DFT results

MS2 gives trigonal germanium(IV) selenide (P3121, #152) a harmonic average of the effective mass of holes over crystal directions of 0.794 mₑ. rVV10 gives orthorhombic C6H11AuCl2S3 (P212121, #19) (under uniaxial strain of +2% in the [001] direction) a harmonic average of the effective mass of holes over crystal directions of 5.000 mₑ, an energy relative to the unstrained structure of 0.232 meV atom⁻¹ and an axial stress under uniaxial loading (tensile positive) of 0.373 GPa.